First-principles data

Q: What does RPBE ΔSCF on r²SCAN+rVV10 geometries give for an S atom (bonded to 3 Ru of the surface) of adsorbed atomic S on bare Ru(0001) (coverage 0.99 per nm²) (remark: not checked against measurements)?
A: The S 2p3/2 binding energy shift relative to S bonded to 2 H in gas-phase H$_{2}$S, with the work function of the adsorbate-free surface added is -3.73 eV.